Computed values

Calculations on MnCo2Pt9 in P4/mmm with optB88-vdW yield a computed E_gap of 0.00 eV.